Simulation summary

compound & space group & system & functional & remark & energy relative to the Amm2 order [meV/atom] \\
\hline
Al$_3$Ni$_3$Zr$_2$Y & Ima2, No. 46 & - & PBEsol & doubtful: it includes the strain energy of another functional's geometry & -13.75 \\
Ti$_2$LaKO$_6$ & P4/mmm, No. 123 & - & B3LYP & doubtful: it includes the strain energy of another functional's geometry & 25.63 \\
NbScSr$_2$O$_6$ & P4/mmm, No. 123 & - & PBE & doubtful: it includes the strain energy of another functional's geometry & 4.809 \\
SrBaZr2O6 & Fm-3m & - & PBE & - & 3.081 \\
Cr$_2$WB$_3$ & Cmcm, No. 63 & - & r2SCAN & doubtful: it includes the strain energy of another functional's geometry & -3.770 \\
In4Al2B2Sb3As5 & P1 & - & PBEsol & - & 21.16 \\
ordered In$_{1.5}$Al$_{0.5}$PN & Cm, No. 8 & - & PET-MAD-S 1.6 (machine-learned potential) & - & 29.18 \\
In3GaP4 & Amm2 & C2 order & MACE-MPA-0 (machine-learned potential) & - & -0.001 \\
ordered Sc$_{0.5}$In$_{0.5}$N & Cmmm, No. 65 & - & SCAN & doubtful: it includes the strain energy of another functional's geometry & 5.978 \\
ordered Hf$_{0.75}$Zr$_{0.25}$O$_2$ & C2/c, No. 15 & - & PBEsol & - & -0.134 \\
Nb$_2$CN & Cmmm, No. 65 & ordered, space group P4/mmm & WC & doubtful: it includes the strain energy of another functional's geometry & 4.084 \\